Relaxed structures from a DFT study of the Ga vacancy at the Sb core of the 30° Shockley partial in GaSb (F-43m)

They can include metastable forms and reference structures, such as a clean host or a free molecule. Learned potentials proposed many of the starting structures, and made any amorphous part.

The defect in the dipole's cell (Ga287Sb288, charge -1), relaxed in r2SCAN:
575
Lattice="23.1983 -21.2788 1.0439 21.9976 21.2788 -0.9209 0 0 17.3492" pbc="T T T"
Sb 13.517 10.183 -0.402
Ga 16.039 11.052 -0.258
Ga 31.077 11.086 -0.306
Sb 18.59 6.628 -0.208
Sb 26.123 6.626 -0.168
Ga 21.099 7.505 -0.171
Ga 28.619 7.512 -0.222
Sb 21.081 10.164 -0.183
Sb 28.593 10.165 -0.225
Ga 23.587 11.047 -0.174
Sb 16.072 13.719 -0.225
Ga 26.099 14.596 -0.161
Ga 26.19 3.971 -0.11
Sb 23.598 13.705 -0.134
Ga 18.594 14.595 -0.149
Sb 18.666 17.256 -0.056
Sb 26.141 17.251 -0.079
Ga 16.342 0.393 0.041
Ga 23.81 0.428 0.048
Ga 21.19 18.154 -0.028
Sb 18.988 -3.981 0.237
Ga 29.063 -3.096 0.261
Ga 14.024 -2.996 0.338
Sb 34.228 -3.875 0.43
Sb 13.869 -0.328 0.422
Ga 11.613 -6.766 0.523
Ga 34.212 -6.564 0.529
Sb 11.638 -4.153 0.562
Sb 9.089 -7.559 0.652
Ga 6.633 -3.115 0.781
Ga 36.775 -3.037 0.926
Sb 6.732 -0.451 0.97
Ga 4.285 0.468 1.063
Sb 44.607 -0.457 1.186
Ga 42.13 0.447 1.252
Sb 4.59 3.116 1.306
Sb 36.939 -0.39 1.413
Ga 7.157 3.959 1.385
Sb 7.197 6.631 1.479
Ga 37.32 4.06 1.627
Sb 12.289 2.783 1.723
Sb 37.357 6.699 1.666
Ga 9.733 7.491 1.678
Ga 12.256 11.092 1.743
Sb 34.834 3.223 1.827
Sb 14.779 6.587 1.838
Ga 32.358 7.572 1.802
Sb 32.341 10.212 1.832
Ga 14.717 3.896 1.903
Sb 29.883 6.639 1.936
Ga 17.29 7.487 1.941
Sb 17.298 10.159 1.923
Ga 29.941 3.982 2.003
Sb 22.361 6.621 2.007
Ga 24.864 7.505 2.001
Sb 24.841 10.162 1.99
Ga 19.812 11.042 1.982
Ga 27.341 11.051 1.952
Sb 19.838 13.706 2.023
Sb 27.346 13.706 1.987
Ga 22.35 14.594 2.044
Sb 10.755 -0.468 2.121
Sb 32.521 -0.433 2.128
Sb 19.916 3.083 2.054
Sb 27.456 3.089 2.061
Ga 22.418 3.963 2.07
Sb 22.411 17.254 2.136
Ga 24.922 18.153 2.114
Sb 25.121 -0.455 2.207
Ga 20.051 0.429 2.24
Ga 27.613 0.433 2.164
Sb 17.561 -0.444 2.277
Sb 20.271 -18.165 2.387
Ga 22.777 -17.268 2.351
Sb 22.842 -14.611 2.436
Ga 25.357 -13.73 2.443
Ga 22.828 -6.64 2.443
Sb 22.763 -3.986 2.371
Ga 17.717 -3.094 2.402
Ga 25.265 -3.108 2.372
Ga 17.853 -13.703 2.502
Sb 17.855 -11.053 2.53
Sb 25.376 -11.069 2.476
Ga 20.354 -10.172 2.48
Ga 27.892 -10.191 2.519
Sb 20.326 -7.519 2.463
Sb 27.88 -7.529 2.492
Ga 15.307 -6.624 2.549
Sb 15.232 -3.975 2.508
Sb 30.353 -3.978 2.473
Ga 32.862 -3.052 2.527
Ga 30.395 -6.64 2.571
Ga 10.359 -3.07 2.641
Sb 32.943 -11.102 2.677
Ga 12.849 -10.204 2.669
Sb 12.833 -7.564 2.704
Sb 35.478 -7.502 2.733
Ga 34.811 0.708 2.663
Ga 7.843 -6.671 2.836
Sb 7.888 -4.028 2.896
Ga 38.01 -6.656 2.976
Ga 8.313 0.349 3.012
Sb 38.068 -3.991 3.069
Ga 40.618 -3.127 3.164
Sb 3.073 -0.457 3.221
Ga 0.597 0.453 3.289
Sb 40.894 -0.471 3.405
Ga 38.426 0.396 3.511
Sb 8.447 3.019 3.534
Sb 38.543 3.089 3.739
Ga 11.04 3.813 3.804
Sb 11.004 6.529 3.861
Ga 36.112 7.566 3.854
Sb 13.515 10.168 3.937
Ga 33.626 4.173 3.988
Sb 33.589 6.782 3.983
Ga 13.506 7.48 3.979
Ga 31.089 11.063 4.025
Sb 16.085 3.043 4.106
Sb 18.571 6.605 4.124
Ga 28.626 7.519 4.11
Sb 28.594 10.17 4.109
Ga 16.032 11.051 4.079
Sb 16.059 13.723 4.116
Sb 23.698 3.083 4.247
Sb 31.206 3.095 4.155
Ga 18.598 3.936 4.192
Ga 26.19 3.967 4.224
Sb 26.132 6.624 4.166
Ga 21.082 7.491 4.165
Sb 21.075 10.155 4.151
Ga 23.583 11.043 4.162
Sb 23.604 13.705 4.2
Ga 18.582 14.594 4.195
Ga 26.109 14.598 4.172
Sb 13.573 -0.481 4.329
Ga 31.274 0.411 4.307
Sb 18.644 17.255 4.295
Sb 26.17 17.257 4.253
Ga 21.165 18.152 4.316
Sb 21.373 -0.453 4.389
Sb 28.803 -0.454 4.387
Ga 16.115 0.373 4.389
Ga 23.86 0.431 4.368
Sb 24.012 -18.161 4.514
Ga 26.54 -17.27 4.523
Ga 21.493 -3.105 4.53
Ga 19.027 -17.27 4.574
Sb 26.608 -14.61 4.615
Ga 21.591 -13.724 4.612
Sb 21.603 -11.066 4.645
Ga 24.111 -10.185 4.641
Sb 24.089 -7.527 4.621
Ga 26.6 -6.652 4.646
Ga 19.07 -6.638 4.635
Sb 19.003 -3.988 4.562
Sb 26.541 -3.995 4.564
Ga 29.047 -3.101 4.605
Sb 19.089 -14.611 4.652
Ga 29.137 -13.736 4.676
Sb 29.163 -11.067 4.701
Ga 16.605 -10.171 4.709
Sb 16.576 -7.523 4.697
Ga 14.014 -3.043 4.707
Sb 14.118 -11.078 4.803
Ga 31.688 -10.183 4.819
Sb 31.7 -7.502 4.765
Sb 34.248 -3.879 4.764
Ga 11.546 -6.63 4.858
Ga 34.22 -6.567 4.864
Sb 11.529 -3.972 4.856
Sb 9.073 -7.569 4.984
Ga 6.684 -3.128 5.104
Ga 36.818 -3.08 5.243
Sb 6.942 -0.466 5.199
Ga 34.898 0.702 5.177
Ga 4.442 0.449 5.343
Sb 44.521 -0.457 5.556
Ga 42.041 0.449 5.639
Sb 4.611 3.109 5.632
Sb 37.183 -0.46 5.695
Ga 7.166 3.965 5.677
Sb 7.201 6.633 5.8
Ga 37.346 4.064 5.922
Sb 37.366 6.702 5.999
Ga 9.741 7.472 5.991
Sb 12.305 2.967 6.138
Sb 34.875 3.201 6.078
Ga 12.256 11.089 6.078
Sb 14.785 6.594 6.182
Ga 32.35 7.578 6.186
Sb 32.337 10.215 6.189
Ga 14.813 3.915 6.252
Ga 29.932 3.986 6.302
Sb 22.36 6.616 6.339
Sb 29.876 6.641 6.275
Ga 17.3 7.488 6.277
Ga 24.862 7.497 6.332
Sb 17.301 10.157 6.257
Sb 24.834 10.152 6.326
Ga 19.816 11.038 6.317
Ga 27.333 11.034 6.29
Sb 27.327 13.684 6.33
Sb 32.744 -0.377 6.408
Sb 19.915 3.079 6.379
Sb 27.448 3.088 6.401
Ga 22.418 3.958 6.402
Sb 19.843 13.701 6.355
Ga 22.354 14.593 6.375
Ga 24.928 18.157 6.436
Sb 17.584 -0.46 6.513
Ga 20.072 0.425 6.521
Ga 27.566 0.434 6.545
Sb 22.418 17.252 6.461
Sb 25.088 -0.458 6.57
Sb 20.255 -18.163 6.731
Ga 22.766 -17.266 6.692
Sb 22.761 -3.989 6.712
Ga 17.742 -3.104 6.727
Ga 25.261 -3.11 6.713
Ga 12.63 0.331 6.686
Sb 22.836 -14.609 6.775
Ga 17.859 -13.701 6.834
Ga 25.35 -13.722 6.781
Sb 25.376 -11.062 6.813
Ga 20.355 -10.174 6.821
Sb 20.325 -7.521 6.805
Sb 27.889 -7.519 6.828
Ga 22.826 -6.643 6.785
Sb 15.271 -4.022 6.823
Sb 30.376 -3.956 6.804
Ga 32.891 -3.015 6.848
Sb 17.855 -11.051 6.87
Ga 27.894 -10.182 6.857
Ga 15.321 -6.664 6.88
Ga 30.408 -6.624 6.904
Sb 32.948 -11.115 7.006
Ga 12.848 -10.216 6.973
Sb 12.836 -7.579 6.967
Sb 35.473 -7.505 7.074
Ga 10.323 -3.255 7.134
Ga 7.821 -6.716 7.176
Ga 38.002 -6.654 7.327
Sb 7.827 -4.079 7.265
Sb 38.047 -3.986 7.436
Ga 40.591 -3.115 7.516
Sb 3.118 -0.452 7.484
Ga 7.957 0.457 7.498
Ga 0.642 0.455 7.57
Sb 10.323 -0.664 7.756
Sb 40.771 -0.45 7.801
Ga 38.283 0.485 7.948
Sb 8.401 3.077 7.883
Sb 38.514 3.146 8.091
Ga 10.997 3.864 8.232
Sb 10.986 6.56 8.213
Ga 36.11 7.57 8.189
Ga 33.64 4.012 8.3
Sb 33.624 6.669 8.309
Ga 13.506 7.485 8.322
Sb 13.514 10.169 8.274
Sb 28.589 10.157 8.448
Ga 16.038 11.045 8.415
Ga 31.073 11.071 8.366
Sb 16.07 13.714 8.449
Sb 16.149 3.072 8.468
Sb 31.172 3.122 8.482
Ga 18.648 3.967 8.532
Sb 18.591 6.626 8.463
Sb 26.12 6.621 8.505
Ga 21.1 7.503 8.502
Ga 28.616 7.504 8.452
Sb 21.079 10.162 8.491
Ga 23.585 11.044 8.5
Sb 23.593 13.702 8.54
Ga 18.592 14.592 8.525
Ga 26.094 14.589 8.512
Ga 31.401 0.478 8.552
Sb 23.692 3.08 8.585
Ga 26.186 3.967 8.563
Sb 26.128 17.245 8.594
Sb 18.662 17.253 8.618
Ga 21.186 18.152 8.647
Sb 21.318 -0.454 8.731
Sb 28.908 -0.444 8.684
Ga 16.449 0.43 8.717
Ga 23.809 0.425 8.716
Sb 24.019 -18.161 8.842
Ga 26.545 -17.27 8.848
Sb 14.007 -0.489 8.835
Ga 19.022 -17.265 8.92
Sb 26.611 -14.611 8.943
Sb 18.998 -3.988 8.905
Sb 26.553 -3.986 8.899
Ga 21.489 -3.105 8.87
Ga 29.062 -3.095 8.934
Sb 19.082 -14.606 8.993
Ga 21.587 -13.723 8.953
Ga 29.141 -13.743 9.006
Sb 21.606 -11.065 8.984
Sb 29.164 -11.073 9.035
Ga 24.114 -10.182 8.979
Sb 16.567 -7.535 9.048
Sb 24.098 -7.524 8.957
Ga 19.06 -6.641 8.975
Ga 26.608 -6.644 8.98
Ga 14.044 -3.145 9.002
Sb 14.096 -11.061 9.143
Ga 16.596 -10.184 9.053
Ga 31.69 -10.191 9.149
Sb 31.695 -7.508 9.1
Sb 34.228 -3.877 9.104
Ga 11.614 -6.818 9.187
Ga 34.212 -6.566 9.203
Sb 11.627 -4.208 9.195
Sb 9.081 -7.577 9.321
Ga 6.62 -3.13 9.451
Ga 36.775 -3.037 9.601
Sb 6.666 -0.453 9.618
Ga 4.229 0.474 9.727
Sb 44.602 -0.459 9.862
Ga 42.127 0.447 9.927
Sb 4.577 3.118 9.981
Ga 7.141 3.977 10.048
Sb 36.94 -0.391 10.088
Sb 7.187 6.643 10.15
Ga 37.318 4.06 10.302
Sb 37.356 6.699 10.343
Ga 9.728 7.486 10.348
Ga 12.257 11.091 10.416
Sb 12.354 3.034 10.49
Sb 34.833 3.222 10.503
Sb 14.803 6.624 10.522
Ga 32.358 7.569 10.477
Sb 32.341 10.208 10.507
Ga 14.862 3.957 10.605
Sb 29.883 6.637 10.611
Ga 17.318 7.506 10.618
Sb 17.306 10.17 10.599
Ga 27.338 11.039 10.626
Sb 10.375 -0.677 10.69
Sb 19.928 3.086 10.729
Sb 27.455 3.088 10.735
Ga 22.428 3.965 10.744
Ga 29.94 3.981 10.677
Sb 22.364 6.621 10.681
Ga 24.865 7.502 10.675
Sb 24.839 10.157 10.665
Ga 19.821 11.048 10.657
Sb 19.841 13.71 10.698
Sb 27.335 13.691 10.661
Ga 22.352 14.595 10.719
Sb 32.521 -0.432 10.802
Ga 27.612 0.434 10.836
Sb 22.409 17.253 10.81
Ga 24.918 18.151 10.791
Sb 25.12 -0.455 10.877
Ga 20.087 0.435 10.91
Ga 22.774 -17.268 11.025
Sb 22.768 -3.987 11.046
Ga 25.269 -3.108 11.047
Sb 17.604 -0.45 10.953
Ga 12.746 0.431 10.959
Sb 20.268 -18.165 11.061
Sb 22.84 -14.611 11.109
Ga 25.354 -13.729 11.116
Sb 25.374 -11.069 11.149
Sb 20.33 -7.523 11.138
Ga 22.831 -6.642 11.119
Sb 30.353 -3.977 11.145
Ga 17.748 -3.103 11.076
Ga 17.852 -13.705 11.18
Sb 17.855 -11.055 11.211
Ga 20.355 -10.176 11.156
Ga 27.89 -10.189 11.192
Sb 27.88 -7.528 11.165
Ga 15.316 -6.655 11.229
Ga 30.395 -6.639 11.241
Sb 15.268 -4.004 11.184
Ga 32.862 -3.051 11.2
Sb 32.944 -11.106 11.348
Ga 12.85 -10.211 11.346
Ga 10.351 -3.262 11.311
Ga 34.811 0.708 11.338
Sb 12.834 -7.571 11.383
Sb 35.478 -7.504 11.407
Ga 7.831 -6.708 11.509
Sb 7.85 -4.067 11.57
Ga 38.01 -6.656 11.65
Sb 38.068 -3.992 11.744
Ga 8.123 0.446 11.686
Ga 40.618 -3.127 11.839
Sb 3.062 -0.459 11.903
Ga 0.59 0.453 11.966
Sb 40.896 -0.471 12.082
Ga 38.428 0.396 12.188
Sb 8.442 3.067 12.208
Sb 38.542 3.088 12.414
Ga 36.111 7.569 12.531
Ga 11.02 3.869 12.603
Sb 10.994 6.568 12.552
Sb 13.516 10.176 12.614
Ga 33.625 4.174 12.663
Sb 33.589 6.783 12.659
Ga 13.513 7.492 12.668
Ga 31.094 11.065 12.701
Sb 16.138 3.086 12.827
Sb 31.205 3.095 12.83
Sb 18.589 6.625 12.806
Sb 26.135 6.626 12.841
Ga 21.098 7.504 12.842
Ga 28.629 7.521 12.786
Sb 21.083 10.164 12.828
Sb 28.598 10.173 12.785
Ga 23.59 11.049 12.838
Ga 16.036 11.057 12.756
Sb 16.061 13.727 12.791
Ga 26.113 14.597 12.849
Sb 23.703 3.085 12.924
Ga 18.649 3.963 12.88
Ga 26.194 3.969 12.9
Sb 23.607 13.708 12.876
Ga 18.585 14.596 12.87
Sb 26.17 17.256 12.927
Ga 23.867 0.433 13.042
Ga 31.272 0.412 12.981
Sb 18.646 17.256 12.97
Ga 21.167 18.152 12.993
Sb 21.384 -0.451 13.069
Sb 28.801 -0.454 13.061
Ga 16.287 0.436 13.095
Sb 24.008 -18.161 13.189
Ga 19.026 -17.271 13.25
Ga 26.534 -17.267 13.202
Sb 19.014 -3.991 13.243
Sb 26.542 -3.995 13.241
Ga 21.503 -3.104 13.206
Sb 19.089 -14.613 13.329
Sb 26.603 -14.608 13.289
Ga 21.591 -13.725 13.288
Sb 21.605 -11.067 13.321
Ga 24.112 -10.186 13.316
Sb 24.091 -7.528 13.297
Ga 26.602 -6.652 13.321
Ga 19.075 -6.642 13.31
Ga 29.048 -3.1 13.279
Sb 13.79 -0.457 13.252
Ga 29.129 -13.73 13.353
Sb 29.161 -11.062 13.373
Ga 16.605 -10.17 13.391
Sb 16.579 -7.52 13.388
Sb 31.699 -7.497 13.434
Sb 34.248 -3.877 13.438
Ga 14.013 -3.105 13.35
Sb 14.118 -11.075 13.484
Ga 31.685 -10.174 13.486
Ga 11.553 -6.629 13.538
Ga 34.22 -6.564 13.535
Sb 11.524 -3.963 13.568
Sb 9.079 -7.567 13.662
Ga 6.686 -3.14 13.791
Ga 36.818 -3.079 13.917
Sb 6.938 -0.475 13.911
Ga 34.897 0.702 13.852
Ga 4.441 0.448 14.021
Sb 44.526 -0.458 14.238
Ga 42.046 0.448 14.317
Sb 4.608 3.11 14.308
Sb 37.183 -0.46 14.37
Ga 7.156 3.972 14.381
Sb 7.197 6.643 14.473
Ga 37.345 4.064 14.597
Sb 37.366 6.702 14.675
Ga 9.726 7.513 14.675
Sb 34.874 3.202 14.753
Ga 12.257 11.1 14.753
Sb 12.303 3.02 14.871
Sb 14.792 6.61 14.867
Ga 32.352 7.584 14.862
Sb 17.305 10.166 14.933
Sb 32.34 10.222 14.867
Ga 14.825 3.934 14.967
Ga 29.933 3.988 14.978
Sb 22.367 6.623 15.018
Sb 29.878 6.645 14.951
Ga 17.307 7.5 14.958
Ga 24.868 7.503 15.008
Sb 24.84 10.158 15.002
Ga 19.821 11.045 14.993
Ga 27.339 11.041 14.966
Sb 19.848 13.706 15.031
Sb 27.335 13.691 15.007
Sb 32.743 -0.377 15.083
Sb 19.932 3.088 15.07
Sb 27.45 3.09 15.077
Ga 22.431 3.966 15.081
Ga 22.359 14.596 15.052
Sb 22.424 17.255 15.136
Ga 24.935 18.16 15.114
Sb 17.62 -0.456 15.237
Sb 25.088 -0.456 15.249
Ga 20.096 0.436 15.211
Ga 27.566 0.434 15.222
Sb 20.255 -18.164 15.406
Ga 22.765 -17.267 15.369
Sb 22.762 -3.988 15.391
Ga 17.741 -3.105 15.398
Ga 25.262 -3.109 15.389
Sb 22.837 -14.61 15.451
Ga 17.859 -13.7 15.511
Ga 25.35 -13.722 15.46
Sb 17.857 -11.051 15.548
Sb 25.377 -11.062 15.488
Ga 20.357 -10.173 15.496
Ga 27.895 -10.183 15.534
Sb 20.326 -7.521 15.484
Sb 27.89 -7.519 15.504
Ga 22.828 -6.642 15.46
Sb 15.255 -3.973 15.524
Sb 30.376 -3.956 15.479
Ga 32.891 -3.014 15.522
Ga 12.64 0.421 15.528
Ga 15.315 -6.629 15.559
Ga 30.409 -6.624 15.578
Sb 32.942 -11.087 15.678
Ga 12.849 -10.2 15.652
Sb 12.836 -7.558 15.657
Sb 35.473 -7.497 15.748
Ga 7.83 -6.706 15.855
Sb 7.844 -4.07 15.947
Ga 10.329 -3.204 15.859
Ga 38.003 -6.65 16.001
Sb 38.049 -3.983 16.111
Ga 40.593 -3.114 16.191
Sb 3.139 -0.451 16.174
Ga 0.659 0.453 16.25
Ga 7.999 0.476 16.194
Sb 10.348 -0.629 16.492
Sb 40.772 -0.45 16.477
Ga 38.283 0.485 16.623
Sb 8.429 3.103 16.558
Sb 38.514 3.146 16.765
Sb 10.978 6.606 16.873
Ga 36.11 7.572 16.863
Ga 11.02 3.926 16.998
Ga 33.64 4.014 16.975
Sb 33.625 6.672 16.984
Ga 13.502 7.501 17.003
Ga 31.401 0.479 17.227
Sb 16.143 3.061 17.165
Sb 31.173 3.123 17.157
Ga 18.634 3.968 17.212
Sb 23.695 3.083 17.265
Sb 21.32 -0.45 17.422
Sb 28.908 -0.445 17.36
Sb 24.023 -18.162 17.517
Ga 26.548 -17.272 17.53
Ga 21.481 -3.103 17.543
Ga 19.023 -17.266 17.594
Sb 26.614 -14.612 17.62
Ga 21.589 -13.723 17.629
Sb 24.098 -7.524 17.633
Ga 19.057 -6.634 17.648
Sb 26.553 -3.986 17.575
Sb 19.085 -14.607 17.668
Ga 29.145 -13.747 17.69
Sb 21.608 -11.065 17.659
Sb 29.165 -11.074 17.712
Ga 16.594 -10.172 17.725
Ga 24.115 -10.182 17.655
Sb 16.56 -7.519 17.722
Ga 26.609 -6.644 17.656
Sb 14.096 -11.057 17.817
Ga 31.687 -10.184 17.829
Sb 31.694 -7.503 17.777
